Compound; Symmetry; Theory; Result
U3Si (triuranium silicide); I4/mcm; MS-PBEl; "near-Fermi-level density of states (DOS, window half-width ≈ 0.2 eV) 1.988 states/eV per atom; relative energy vs. the Fmmm polymorph 0.640 meV per atom"
ZrNbMn2Ge2; P4mm; v2-sregTM; "near-Fermi-level density of states (DOS, window half-width ≈ 0.2 eV) 0.527 states/eV per atom; spin polarization near the Fermi level -29.60 %; max. atomic spin moment m_s 2.272 μ_B"